First-principles data

## AlVO3 (Pm-3m)
PBEsol results
energy of formation: -1.88 eV per atom

## Pb2SSe (P4/mmm), -2.4% biaxial strain in the (001) plane
PET-MAD-S 1.6 (machine-learned potential) results
energy relative to the unstrained cell: 14.95 meV/atom
mean in-plane stress, positive in tension: -3.784 GPa

## Ba4O12SnZr3 (P4/mmm), -2% biaxial strain in the (001) plane
rigid-ion Morse (force field) results
lowest optical phonon at the zone centre (negative if imaginary): 66.27 cm⁻¹

## O6Pb2TiZr (Pmm2), +3% biaxial strain in the (001) plane
LDA results
remark: doubtful: the cells may differ in a second way, such as a distortion that only some of them made, so their differences needn't come from the stated change
hole mass (harmonic mean over directions): 0.549 m_e